Computed values

According to ωB97X-D3(BJ), gaseous GeCl3(Me-amd)⁺ (doublet, cation of: trichloro(N,N'-dimethylacetamidinato)germane) has a Hirshfeld charge on Ge of 0.48 e, a partial charge per Cl atom (Hirshfeld) of -0.06 e, a Hirshfeld charge on the N,N'-dimethylacetamidinato ligand of 0.70 e, a Ge Hirshfeld spin population of 0.02, a Hirshfeld atomic spin population of each Cl of 0.00 and a Hirshfeld spin population on the N,N'-dimethylacetamidinato ligand of 0.98. At the ωB97X-D3(BJ) level, gaseous GeH2F2 (name: difluorogermane) shows a Hirshfeld charge on Ge of 0.54 e, a partial charge per H atom (Hirshfeld) of -0.03 e and a partial charge per F atom (Hirshfeld) of -0.24 e.